Calculations on ZnCd3Hg2O6 (Cm) with PBEsol yield a V/N of 14.2 Å^3/atom.